DFT results

When an O atom (neighbours Ga at 1.78 Å (which has 4 O), Ga at 1.95 Å (5 O), Ga at 1.96 Å (5 O)) in amorphous InGaZnO4 quenched at 270 K/ps (quenched structure 7, no defects, broadening of 1 eV, energy axis shifted so the ZnO peak matches experiment) is calculated with r2SCAN with a full core hole (remark: not checked against measurements; a learned potential made the glass), the peak cross-section of the O K-edge absorption (1st of 4 peaks) is 1.14 Mb, the peak cross-section of the O K-edge absorption (2nd of 4 peaks) is 0.82 Mb, the peak cross-section of the O K-edge absorption (3rd of 4 peaks) is 0.69 Mb and the peak cross-section of the O K-edge absorption (4th of 4 peaks) is 0.38 Mb. We ran LAK with a full core hole on r2SCAN geometries on an O atom (neighbours Zn at 1.97 Å (which has 4 O), Zn at 2.00 Å (5 O), Ga at 2.06 Å (5 O), In at 2.25 Å (5 O)) in In-Ga-Zn oxide (amorphous, 1:4:1 metal atomic ratio) (defect-free cell from quench 6, reconstructed into a lower-energy geometry, 1 eV spectral smearing, energy scale anchored to the experimental peak of ZnO) (remark: not checked against measurements; a learned potential made the glass) and found that its peak cross-section of the O K-edge absorption (1st of 2 peaks) is 1.21 Mb and its peak cross-section of the O K-edge absorption (2nd of 2 peaks) is 0.71 Mb. When an O atom (neighbours In at 2.02 Å (which has 5 O), In at 2.04 Å (5 O), In at 2.14 Å (6 O)) in indium gallium oxide (amorphous, 2 In per 1 Ga) (quenched structure 6, no defects, broadening of 1 eV, energy axis shifted so the ZnO peak matches experiment) is calculated with r2SCAN with half a core hole (remark: not checked against measurements; a learned potential made the glass), the peak cross-section of the O K-edge absorption (1st of 2 peaks) is 0.83 Mb and the peak cross-section of the O K-edge absorption (2nd of 2 peaks) is 1.07 Mb. When an O atom (neighbours Ga at 1.82 Å (which has 4 O), In at 2.11 Å (5 O), In at 2.12 Å (6 O); 2.75 Å from the defect) at an O vacancy (charge +2; the missing O was bonded to 1 In and 2 Ga; nearest metals In at 2.2 Å, Ga at 2.4 Å, Ga at 3.2 Å, In at 3.7 Å and Ga at 3.8 Å) in In-Ga-Zn oxide (amorphous, 3:2:1 metal atomic ratio) (1 eV broadening, energies calibrated against the measured ZnO peak) is calculated with r2SCAN with half a core hole (remark: not checked against measurements; a learned potential made the glass), the peak cross-section of the O K-edge absorption (1st of 3 peaks) is 1.14 Mb, the peak cross-section of the O K-edge absorption (2nd of 3 peaks) is 1.21 Mb and the peak cross-section of the O K-edge absorption (3rd of 3 peaks) is 0.73 Mb. When an O atom (neighbours Ga at 1.83 Å (which has 4 O), Ga at 1.92 Å (4 O), In at 2.36 Å (6 O), Zn at 2.42 Å (5 O)) in amorphous In-Ga-Zn oxide (In:Ga:Zn = 2:3:1) (defect-free, quenched sample 7, 1 eV broadening, energy scale calibrated to ZnO's measured peak) is calculated with r2SCAN with a full core hole (remark: not checked against measurements; a learned potential made the glass), the peak cross-section of the O K-edge absorption (1st of 3 peaks) is 1.23 Mb, the peak cross-section of the O K-edge absorption (2nd of 3 peaks) is 1.29 Mb and the peak cross-section of the O K-edge absorption (3rd of 3 peaks) is 0.50 Mb.